[rev-vdW-DF2//r2SCAN+rVV10] clean (110) surface of tungsten, reaction MoCl5 → MoCl4* + Cl* at a full inhibitor layer of phenylphosphonic acid (bound by PhPO3H2 → PC6H6O3* + ½ H2; 2.0 per nm²), less one molecule per cell,, 1.48 nm² supercell (remark: not checked against measurements; from a constrained structure, not a true saddle): transition-state energy (relative to the separated reactants) = -6.07 eV, activation barrier (from the adsorbed state) = 0.06 eV, shift of the transition-state energy by the inhibitor (inhibited less uninhibited surface, each at its best site) = 0.07 eV